Computed values

Task: estimate the DFT-PBEsol result for the titania(10-11) surface in P6222 (7.8 Å thick layer).
Answer: mean NN distance 1.809 Å, separation of the film's two opposite outermost atomic planes 5.214 Å and separation of the closest pair of atoms 1.797 Å

Task: estimate the DFT-PBE result for the full-Heusler Ni2MnSn(110) surface (6.4 Å thick layer).
Answer: net magnetization 1.13 Bohr magnetons per atom

Task: estimate the LAK result for Ta3Sb in Pm-3n.
Answer: N(E) within ~0.4 eV of EF 0.402 states/eV per atom

Q: What does DFT-HSE06 give for the ordered Sc0.5In0.5N(110) surface in P4/mmm (9.0 Å thick layer)?
A: The calculated minimum direct band gap is 1.746 eV.